| formula | space group | functional | remark | result |
|---|---|---|---|---|
| orthorhombic Cs2Pb2I3Cl2Br | Amm2, no. 38 | BEEF-vdW | - | hole mass (harmonic mean over directions) 0.276 m_e |
| SrCaYAgSe4 | P2/m | PBEsol | - | hole mass (harmonic mean over directions) 0.502 m_e; shear modulus (Hill average) 26.50 GPa; Young's modulus (Hill average) 68.94 GPa; highest zone-centre vibration of the computed cell 230.1 cm⁻¹; energy of mixing from Ca2YAgSe4 and Sr2YAgSe4 in the P2/m structure -7.884 meV/atom; Poisson's ratio (Hill average) 0.301 |
| monoclinic H4SnP2F2 | C2/m, no. 12 | rVV10 | - | hole mass (harmonic mean over directions) 0.460 m_e |
| K2LiF3 | C2/c | LDA | doubtful | hole mass (harmonic mean over directions) 2.497 m_e |
| monoclinic BaSrCd4N4 | C2/m, no. 12 | HSEsol | - | hole mass (harmonic mean over directions) 0.224 m_e; energy of mixing from SrCd2N2 and BaCd2N2 in the P-3m1 structure 10.72 meV/atom |
| trigonal Sn3S4Se2 | P3m1, no. 156 | r²SCAN+rVV10 | - | hole mass (harmonic mean over directions) 0.619 m_e |
| trigonal Ga2Al2PSb3 | P3m1, no. 156 | TASK | - | hole mass (harmonic mean over directions) 0.200 m_e |
| cubic SrCaAuSb | F-43m, no. 216 | LDA (VWN) | - | hole mass (harmonic mean over directions) 0.122 m_e |